Calculated properties

Pd$_5$Ni$_4$ (space group Immm) (uniaxial strain ε = -2% along [100]) was studied in r2SCAN, where its lattice constant a equals 2.663 Å, its lattice constant b equals 8.080 Å, its lattice constant c equals 11.05 Å, its density equals 10.71 g/cm³, its mean distance to the nearest neighbour equals 2.576 Å and its shortest distance from Pd to its first shell of neighbours equals 2.553 Å.
Within r2SCAN, Nb5Mo4Co (space group P4/mmm) is found to have a lattice constant a of 3.206 Å, a lattice constant c of 15.77 Å, a density of 9.291 g/cm³ and a mean distance to the nearest neighbour of 2.753 Å.